DFT results

Task: estimate the HSE06 hybrid DFT result for YMg$_{2}$SbO$_{6}$ (space group R3, no. 146) (under +3.6% shear between [0001] and [1$\bar{1}$00]) (remark: doubtful).
Answer: hole conductivity effective mass (directional harmonic mean) 3.422 m_0

Task: estimate the r2SCAN meta-GGA result for LiMg$_{7}$ (space group P$\bar{6}$m2, no. 187).
Answer: formation enthalpy -0.02 eV atom⁻¹

Task: estimate the r2SCAN meta-GGA result for CaLaCo4Ge4 (space group P4/mmm).
Answer: formation enthalpy -0.46 eV atom⁻¹

Q: What does PET-OMat-S (machine-learned potential) give for PbWF6 (space group R-3) (remark: doubtful: it relaxed to a cell whose proportions differ from the given one's by over 8%; without LO-TO splitting)?
A: The ω$_{max}$(Γ) is 555 cm-1.

Task: estimate the HSE06 hybrid DFT result for YAgPb (space group P63/mmc).
Answer: elastic stiffness constant C$_{33}$ 85.29 GPa, elastic stiffness constant C$_{44}$ 37.93 GPa, polycrystalline Poisson's ratio ν (Hill average) 0.260, aggregate compressional wave velocity V$_{P}$ 3.622 km s⁻¹, isotropic aggregate V$_{S}$ 2.062 km s⁻¹ and θ$_{D}$ from elastic constants 234.0 K

Task: estimate the GGA-PBEsol result for Pt2Si3 (space group P63/mmc) (+1% biaxial strain in the (10-10) plane).
Answer: mean density of states in a window of roughly ±0.2 eV centred on E$_{F}$ 0.296 states/eV per atom, strain energy per atom 2.345 meV/atom and average in-plane normal stress (+ tensile, − compressive) 2.356 GPa

Q: What does optPBE-vdW give for Mn$_{3}$MoHf$_{2}$ (space group R$\bar{3}$m, no. 166)?
A: The V/N is 15.3 Å3/atom.

Q: What does GGA-PBEsol give for Cd$_{5}$PbSe$_{4}$Te$_{2}$ (space group P3m1, no. 156)?
A: The hole conductivity effective mass (directional harmonic mean) is 0.282 m_0.

Q: What does DFT-LDA give for NiCa$_{2}$N$_{2}$ (space group C2/m, no. 12) (-1% strain applied along the [010] axis)?
A: The mean density of states in a window of roughly ±0.2 eV centred on E$_{F}$ is 0.420 states/eV per atom.

Task: estimate the HSE06 hybrid DFT result for ZnSr$_{2}$O$_{3}$ (space group P$\bar{3}$m1, no. 164).
Answer: calculated E$_{g}$^dir 4.038 eV

Q: What does r2SCAN+D3(BJ) give for C$_{4}$H$_{6}$N$_{6}$O$_{3}$ (space group C2/c, no. 15) (at 4 GPa)?
A: The calculated E$_{g}$^dir is 2.413 eV.

Q: What does optB86b-vdW give for Ir$_{2}$UGe$_{2}$ (space group I4/mmm, no. 139) ((001) biaxial strain, ε = +3%) (remark: not the ground state)?
A: The mean density of states in a window of roughly ±0.2 eV centred on E$_{F}$ is 1.607 states/eV per atom, the spin polarization near the Fermi level is 65.77 % and the largest on-site spin moment is 2.092 μB.